LAK on r2SCAN geometries gives a Ga atom (bonded to 4 O; 3.91 Å from the defect) at an O vacancy holding one H (charge -1; as H on metal; the missing O was bonded to 3 Ga; nearest metals Ga at 1.7 Å, Ga at 1.7 Å, Ga at 2.0 Å, Ga at 3.3 Å and Ga at 3.3 Å) in Ga2O3 with an amorphous structure (remark: such values missed their lab check; a learned potential made the glass; metals trap two of the electrons; the sign means little, as η is near 1) a C_Q(⁷¹Ga) of 14.2 MHz.
HSE06 on r2SCAN geometries predicts that a Ga atom (neighbours O at 1.87, 1.90, 1.92, 1.95 and 2.09 Å; nearest metal Ga at 2.94 Å; 2.3 Å from the defect) at interstitial H (charge +1; as a hydroxyl; nearest metals Ga at 2.3 Å, Zn at 2.5 Å, Zn at 2.5 Å, Ga at 2.9 Å and Ga at 3.1 Å) in amorphous gallium zinc oxide with an atomic Ga:Zn ratio of 2:1 (remark: such values missed their lab check; a learned potential made the glass) has a C_Q(⁷¹Ga) of 33.6 MHz and an electric field gradient asymmetry parameter of 0.43.
r²SCAN predicts that a Ga atom (bonded to 4 O; to 5 O without the defect; 2.60 Å from the defect) at an O vacancy (charge +2; the missing O was bonded to 2 Ga and 1 Zn; nearest metals Ga at 1.9 Å, Zn at 2.3 Å, Ga at 2.6 Å, Zn at 3.2 Å and Zn at 3.2 Å) in amorphous oxide with a metal composition of In:Ga:Zn = 1:2:1 (remark: such values missed their lab check; a learned potential made the glass; the sign means little, as η is near 1) has a C_Q(⁷¹Ga) of 20.9 MHz and an electric field gradient asymmetry parameter of 0.94.
HSE06 on r2SCAN geometries predicts that a Ga atom (bonded to 4 O; to 5 O without the defect; 1.82 Å from the defect) at an O vacancy (charge +2; the missing O was bonded to 3 Ga; nearest metals Ga at 1.8 Å, Ga at 2.4 Å, Ga at 2.6 Å, Ga at 2.9 Å and Ga at 3.3 Å) in amorphous gallium zinc oxide with an atomic Ga:Zn ratio of 5:1 (remark: such values missed their lab check; a learned potential made the glass; includes a lasting rearrangement of the glass; the sign means little, as η is near 1) has a C_Q(⁷¹Ga) of 10.8 MHz.
HSE06 on r2SCAN geometries gives a Ga atom (bonded to 4 O at 1.83 to 1.89 Å) in amorphous gallium zinc oxide with an atomic Ga:Zn ratio of 1:1 (defect-free, melt-quenched sample 6) (remark: such values missed their lab check; a learned potential made the glass) a C_Q(⁷¹Ga) of 19.3 MHz.
r²SCAN predicts that a Ga atom (bonded to 5 O; to 4 O without the defect; 2.57 Å from the defect) at interstitial H (charge -1; as a hydroxyl; nearest metals Zn at 2.3 Å, Zn at 2.4 Å, Ga at 2.6 Å, In at 2.6 Å and In at 3.0 Å) in amorphous oxide with a metal composition of In:Ga:Zn = 1:3:2 (remark: such values missed their lab check; a learned potential made the glass; metals trap two of the electrons, and in HSE06 such forms are almost never as stable as charge +1) has a C_Q(⁷¹Ga) of 14.4 MHz and an electric field gradient asymmetry parameter of 0.82.
r²SCAN predicts that a Ga atom (bonded to 4 O at 1.83 to 1.86 Å) (the 2nd highest in coupling of 3 such) in amorphous oxide with a metal composition of In:Ga:Zn = 2:3:1 (defect-free, melt-quenched sample 7) (remark: such values missed their lab check; a learned potential made the glass) has a C_Q(⁷¹Ga) of 11.8 MHz and an electric field gradient asymmetry parameter of 0.24.
r²SCAN predicts that a Ga atom (neighbours O at 1.79, 1.86, 1.87 and 1.91 Å; nearest metal Ga at 3.20 Å; 2.1 Å from the defect) at an O vacancy (charge +2; the missing O was bonded to 3 Ga; nearest metals Ga at 1.9 Å, Ga at 2.1 Å, Ga at 2.4 Å, Ga at 3.1 Å and In at 3.3 Å) in amorphous indium gallium oxide with an atomic In:Ga ratio of 1:2 (remark: such values missed their lab check; a learned potential made the glass) has a C_Q(⁷¹Ga) of -15.4 MHz and an electric field gradient asymmetry parameter of 0.31.
HSE06 on r2SCAN geometries predicts that a Ga atom (bonded to 4 O; 3.21 Å from the defect) at interstitial H (charge +1; as a hydroxyl; nearest metals Zn at 2.6 Å, In at 2.6 Å, In at 2.7 Å, Zn at 2.9 Å and Ga at 3.2 Å) in amorphous InGaZnO4 (cooled at 270 K/ps) (remark: such values missed their lab check; a learned potential made the glass; includes a lasting rearrangement of the glass) has a C_Q(⁷¹Ga) of 12.1 MHz.
HSE06 on r2SCAN geometries gives a Ga atom (bonded to 4 O; 3.68 Å from the defect) at an O vacancy (charge 0; the missing O was bonded to 3 Ga; nearest metals Ga at 1.4 Å, Ga at 1.8 Å, Ga at 2.2 Å, Ga at 3.4 Å and Ga at 3.4 Å) in amorphous indium gallium oxide with an atomic In:Ga ratio of 1:5 (remark: such values missed their lab check; a learned potential made the glass) a C_Q(⁷¹Ga) of 11.4 MHz.
LAK on r2SCAN geometries predicts that a Ga atom (bonded to 4 O; 2.36 Å from the defect) at an O vacancy (charge +2; the missing O was bonded to 1 In and 2 Ga; nearest metals In at 2.3 Å, Ga at 2.3 Å, Ga at 2.4 Å, In at 2.9 Å and In at 3.4 Å) in amorphous oxide with a metal composition of In:Ga:Zn = 3:2:1 (remark: such values missed their lab check; a learned potential made the glass; includes a lasting rearrangement of the glass) has a C_Q(⁷¹Ga) of -26.9 MHz.
HSE06 on r2SCAN geometries predicts that a Ga atom (bonded to 4 O at 1.79 to 1.89 Å) in amorphous indium gallium oxide with an atomic In:Ga ratio of 3:1 (defect-free, melt-quenched sample 5) (remark: such values missed their lab check; a learned potential made the glass) has a C_Q(⁷¹Ga) of -15.3 MHz.
HSE06 on r2SCAN geometries gives a Ga atom (bonded to 4 O; 3.84 Å from the defect) at an O vacancy holding two H (charge +2; as one H on metal and a hydroxyl; the missing O was bonded to 1 In, 1 Ga and 1 Zn; nearest metals Ga at 2.0 Å, In at 2.2 Å, Zn at 2.2 Å, Ga at 3.2 Å and Ga at 3.8 Å) in amorphous oxide with a metal composition of In:Ga:Zn = 1:4:1 (remark: such values missed their lab check; a learned potential made the glass) a C_Q(⁷¹Ga) of 10.1 MHz.
HSE06 on r2SCAN geometries predicts that a Ga atom (bonded to 4 O; 3.69 Å from the defect) at an O vacancy (charge 0; the missing O was bonded to 4 Zn; nearest metals Zn at 1.5 Å, Zn at 1.8 Å, Zn at 1.9 Å, Zn at 2.5 Å and Zn at 3.3 Å) in amorphous gallium zinc oxide with an atomic Ga:Zn ratio of 1:5 (remark: such values missed their lab check; a learned potential made the glass) has a C_Q(⁷¹Ga) of 13.0 MHz.
LAK on r2SCAN geometries gives a Ga atom (bonded to 4 O; 2.97 Å from the defect) at an O vacancy (charge +2; the missing O was bonded to 1 Ga and 3 Zn; nearest metals Zn at 2.3 Å, Zn at 2.4 Å, Zn at 2.6 Å, Ga at 3.0 Å and Zn at 3.4 Å) in amorphous In-Ga-Zn oxide (In:Ga:Zn = 2:1:3) (remark: such values missed their lab check; a learned potential made the glass) a C_Q(⁷¹Ga) of 15.1 MHz.
HSE06 on r2SCAN geometries gives a Ga atom (bonded to 5 O at 1.87 to 2.14 Å) in amorphous indium gallium oxide with an atomic In:Ga ratio of 2:1 (defect-free, melt-quenched sample 8) (remark: such values missed their lab check; a learned potential made the glass) a C_Q(⁷¹Ga) of 16.0 MHz.